C4H10N12O8 (C2/c) was studied in r²SCAN+rVV10, where its electron m* (∥ b) equals 3.2 m₀ and its effective mass of electrons at an angle of 10° to the crystallographic c axis equals 47 m₀. Tl2Cu2SnS4 (Ibam) was studied in r2SCAN, where its electron m* (∥ b) equals 0.26 m₀, its electron effective mass along c equals 0.38 m₀ and its effective mass of electrons along the crystallographic a axis equals 0.69 m₀. Within r²SCAN+rVV10, FrSbCl4 (C2/m) is found to have an electron m* (∥ b) of 0.78 m₀, an electron m* at 20° relative to the a–b plane normal of 2.4 m₀ and an effective electron mass at 20° to the a direction of 11 m₀. Within r²SCAN+U, Mn1 O6 Ta1 Zr1 (P4_2nm) is found to have an electron effective mass in the ab plane of 32 m₀ and an electron effective mass along c of 34 m₀. Be1 F4 In1 K1 (P2_1/m) was studied in r²SCAN+rVV10, where its electron m* (∥ b) equals 0.13 m₀ and its effective mass of electrons along the crystallographic a axis equals 2.0 m₀. Within r2SCAN, CuAsSe2 (Pna21) is found to have an electron effective mass along c of 0.67 m₀, an electron m* (∥ b) of 0.73 m₀ and an effective mass of electrons along the crystallographic a axis of 0.77 m₀. C14H10S5 (P-1) was studied in r²SCAN+rVV10, where its electron effective mass at 4° from the normal to the bc plane equals 1.0 m₀, its electron effective mass me* (2° off the b-axis) equals 3.0 m₀ and its electron effective mass perpendicular to the ab plane equals 38 m₀. Within r²SCAN+rVV10, ordered Cs0.5K0.5I (R-3m) is found to have an electron effective mass in the ab plane of 0.36 m₀ and an electron effective mass along c of 0.35 m₀. F4 In1 Mn1 (P-1) was studied in r²SCAN+U, where its effective mass of electrons at an angle of 13° to [110] equals 0.41 m₀, its effective mass of electrons at an angle of 13° to [1−1−1] equals 2.4 m₀ and its effective mass of electrons at an angle of 10° to [101] equals 3.6 m₀. Within r²SCAN+rVV10, C17H8F3N5 (P-1) is found to have an electron m* at 12° relative to the a–b plane normal of 3.9 m₀, an effective mass of electrons at an angle of 20° to [1−10] of 12 m₀ and an electron effective mass at 20° from the normal to the bc plane of 14 m₀. Within r²SCAN+rVV10, C15H17NO2S (P-1) is found to have an effective mass of electrons at an angle of 17° to [10−1] of 7.7 m₀, an electron effective mass me* (17° off the b-axis) of 12 m₀ and an effective mass of electrons at an angle of 15° to [1−11] of 33 m₀. Bi1 Cu1 O2 (C2/m) was studied in r2SCAN, where its effective mass of electrons at an angle of 24° to the crystallographic c axis equals 0.34 m₀, its electron m* (∥ b) equals 0.36 m₀ and its electron effective mass at 24° from the normal to the bc plane equals 0.58 m₀. Within r²SCAN+rVV10, S4 Sr2 V1 (Pnn2) is found to have an electron m* (∥ b) of 4.8 m₀, an effective mass of electrons along the crystallographic a axis of 6.4 m₀ and an electron effective mass along c of 13 m₀. Ga2 S1 Se3 Zn1 (P1) was studied in r2SCAN, where its effective mass of electrons at an angle of 17° to [1−1−1] equals 0.18 m₀, its electron effective mass me* (18° off the b-axis) equals 0.19 m₀ and its electron m* at 19° relative to the a–b plane normal equals 0.24 m₀. Within r²SCAN+U, Co1 O6 Pd1 Pt2 (Cmmm) is found to have an electron effective mass along c of 1.5 m₀, an effective mass of electrons along the crystallographic a axis of 2.6 m₀ and an electron m* (∥ b) of 4.7 m₀. Within r2SCAN, La1 O3 (Cmcm) is found to have an effective mass of electrons along the crystallographic a axis of 2.8 m₀, an electron effective mass along c of 5.9 m₀ and an electron m* (∥ b) of 7.7 m₀.